{"compound": "KZr4Te8", "space_group": "R-3m", "method": "r²SCAN+rVV10", "remark": "with most of the surface rearranged", "elongation of the equilibrium shape": 1, "flatness of the equilibrium shape": 2.63, "share of the equilibrium shape on its main form of face [%]": 40, "mean surface energy of the equilibrium shape [J/m²]": 0.29, "formation energy of a 5 nm particle [eV per atom]": -0.992, "sphericity of the equilibrium shape": 0.79}